DFT results

BaCu₂Sn₂ (C2/m); vdW-DF-cx; density 7.15 g/cm³; energy above competing phases 15 meV/atom; states at Fermi level 0.49 per eV per atom